crystal; space group; method; result
Ca1 O8 P2 Si1; P-3; r2SCAN; "average Bader charge of Ca 1.71 e; average Bader charge of Si 3.38 e; average Bader charge of P 3.91 e; average Bader charge of O -1.61 e"
Cu1 Mg1 Ni1 Zn1; F-43m; r2SCAN; "average Bader charge of Mg 1.58 e; average Bader charge of Ni -0.82 e; average Bader charge of Cu -0.65 e; average Bader charge of Zn -0.12 e"
Sr2CaSi2; Immm; r2SCAN; "average Bader charge of Sr 1.28 e; average Bader charge of Ca 1.28 e; average Bader charge of Si -1.92 e"
Se24 Ti13; P-1; r2SCAN; "average Bader charge of Ti 1.68 e; average Bader charge of Se -0.91 e"
Co7 Zn1; Fm-3m; r2SCAN; "average Bader charge of Co -0.01 e; average Bader charge of Zn 0.10 e"
Al2 Ga5; P4/mbm; r2SCAN; "average Bader charge of Ga -0.31 e; average Bader charge of Al 0.78 e"
Hf1 Mg2 Pt9; P4/mmm; r2SCAN; "average Bader charge of Mg 1.66 e; average Bader charge of Hf 2.00 e; average Bader charge of Pt -0.59 e"
Mg1 Pt8 Y3; R3m; r2SCAN; "average Bader charge of Y 1.79 e; average Bader charge of Mg 1.56 e; average Bader charge of Pt -0.86 e"